Simulation summary

ScCoB4 (Pbam, No. 55), r²SCAN meta-GGA geometry, axes labelled b, a, c from longest to shortest / PBEsol / specific Sharvin conductance, (001) plane: 0.408 ×10¹⁵ S/m² / specific Sharvin conductance, (100) plane: 0.407 ×10¹⁵ S/m² / specific Sharvin conductance, (010) plane: 0.409 ×10¹⁵ S/m² / specific Sharvin conductance, (110) plane: 0.417 ×10¹⁵ S/m² / specific Sharvin conductance, (101) plane: 0.409 ×10¹⁵ S/m² / specific Sharvin conductance, (011) plane: 0.405 ×10¹⁵ S/m²
AgAuCd2 (Fm-3m, No. 225), relaxed using the r2SCAN functional / LAK (remark: the lattice has imaginary phonons at 295 K in one or more functionals) / specific Sharvin conductance, (001) plane: 0.773 ×10¹⁵ S/m² / specific Sharvin conductance, (110) plane: 0.758 ×10¹⁵ S/m² / specific Sharvin conductance, (111) plane: 0.787 ×10¹⁵ S/m²
Mg2Au (Pnma), r2SCAN structure, axes b < a < c / PBEsol / specific Sharvin conductance, (001) plane: 0.716 ×10¹⁵ S/m² / specific Sharvin conductance, (100) plane: 0.662 ×10¹⁵ S/m² / specific Sharvin conductance, (010) plane: 0.696 ×10¹⁵ S/m² / specific Sharvin conductance, (110) plane: 0.719 ×10¹⁵ S/m² / specific Sharvin conductance, (101) plane: 0.658 ×10¹⁵ S/m² / specific Sharvin conductance, (011) plane: 0.723 ×10¹⁵ S/m²
L21 Ni2CuSn, relaxed using the r2SCAN functional / HSE06 (remark: the lattice has imaginary phonons at 295 K in one or more functionals) / specific Sharvin conductance, (001) plane: 1.06 ×10¹⁵ S/m² / specific Sharvin conductance, (110) plane: 1.04 ×10¹⁵ S/m² / specific Sharvin conductance, (111) plane: 1.08 ×10¹⁵ S/m²
Lu5Tl3 (P63/mcm), r2SCAN structure / PBEsol / specific Sharvin conductance, (0001) plane: 0.263 ×10¹⁵ S/m² / specific Sharvin conductance, (10-10) plane: 0.258 ×10¹⁵ S/m² / specific Sharvin conductance, (11-20) plane: 0.264 ×10¹⁵ S/m² / specific Sharvin conductance, (10-11) plane: 0.273 ×10¹⁵ S/m²
LuNiSi2 (Cmcm, No. 63), r2SCAN-optimized geometry with lattice parameters a < c < b / r2SCAN / specific Sharvin conductance, (001) plane: 0.591 ×10¹⁵ S/m² / specific Sharvin conductance, (100) plane: 0.547 ×10¹⁵ S/m² / specific Sharvin conductance, (010) plane: 0.426 ×10¹⁵ S/m² / specific Sharvin conductance, (110) plane: 0.547 ×10¹⁵ S/m² / specific Sharvin conductance, (101) plane: 0.560 ×10¹⁵ S/m² / specific Sharvin conductance, (011) plane: 0.588 ×10¹⁵ S/m²
CaPtSi (P213), r2SCAN structure / LAK / specific Sharvin conductance, (001) plane: 0.184 ×10¹⁵ S/m² / specific Sharvin conductance, (110) plane: 0.200 ×10¹⁵ S/m² / specific Sharvin conductance, (111) plane: 0.209 ×10¹⁵ S/m²
TaNi2Te2 (Pnma, No. 62), geometry optimized at the r²SCAN level, axis convention b < a < c / PBEsol (remark: without dispersion, so weakly bound layers or chains may lie too far apart) / specific Sharvin conductance, (111) plane: 0.406 ×10¹⁵ S/m²
PtPb2 (I4/mcm, No. 140), relaxed using the r2SCAN functional / HSE06 / specific Sharvin conductance, (001) plane: 0.461 ×10¹⁵ S/m² / specific Sharvin conductance, (100) plane: 0.609 ×10¹⁵ S/m² / specific Sharvin conductance, (110) plane: 0.606 ×10¹⁵ S/m² / specific Sharvin conductance, (101) plane: 0.526 ×10¹⁵ S/m² / specific Sharvin conductance, (111) plane: 0.548 ×10¹⁵ S/m²
Ba3Al2Ge2 (Immm), r2SCAN structure, axes a < b < c / PBEsol / specific Sharvin conductance, (111) plane: 0.238 ×10¹⁵ S/m²
NiP3 (Im-3), r2SCAN structure / PBEsol / specific Sharvin conductance, (001) plane: 0.351 ×10¹⁵ S/m² / specific Sharvin conductance, (110) plane: 0.371 ×10¹⁵ S/m² / specific Sharvin conductance, (111) plane: 0.375 ×10¹⁵ S/m²
Pt7Cu (Fm-3m, No. 225) / HSE06 (remark: not checked against measurements; this method has a lower state, which isn't used) / specific Sharvin conductance, (001) plane: 1.34 ×10¹⁵ S/m² / specific Sharvin conductance, (110) plane: 1.34 ×10¹⁵ S/m² / specific Sharvin conductance, (111) plane: 1.27 ×10¹⁵ S/m² / ballistic conductance per area, mean over all planes: 1.34 ×10¹⁵ S/m²
BaRh3Pb6 (Cmcm, No. 63), r²SCAN meta-GGA geometry, axes labelled b, a, c from longest to shortest / r2SCAN / specific Sharvin conductance, (001) plane: 0.424 ×10¹⁵ S/m² / specific Sharvin conductance, (100) plane: 0.271 ×10¹⁵ S/m² / specific Sharvin conductance, (010) plane: 0.101 ×10¹⁵ S/m² / specific Sharvin conductance, (110) plane: 0.263 ×10¹⁵ S/m² / specific Sharvin conductance, (101) plane: 0.395 ×10¹⁵ S/m² / specific Sharvin conductance, (011) plane: 0.419 ×10¹⁵ S/m²
Ru2B3 (P6_3/mmc, No. 194) / PBEsol (remark: not checked against measurements) / specific Sharvin conductance, (0001) plane: 0.353 ×10¹⁵ S/m² / specific Sharvin conductance, (10-10) plane: 0.504 ×10¹⁵ S/m² / specific Sharvin conductance, (11-20) plane: 0.538 ×10¹⁵ S/m² / specific Sharvin conductance, (10-11) plane: 0.516 ×10¹⁵ S/m² / ballistic conductance per area, mean over all planes: 0.510 ×10¹⁵ S/m²
Ag (Fm-3m) / PBEsol (remark: not checked against measurements) / specific Sharvin conductance, (001) plane: 0.868 ×10¹⁵ S/m² / specific Sharvin conductance, (110) plane: 0.923 ×10¹⁵ S/m² / specific Sharvin conductance, (111) plane: 0.879 ×10¹⁵ S/m² / ballistic conductance per area, mean over all planes: 0.897 ×10¹⁵ S/m²
CaPtGe2 (Immm, No. 71), r²SCAN geometry, a < b < c setting / r2SCAN / specific Sharvin conductance, (111) plane: 0.395 ×10¹⁵ S/m²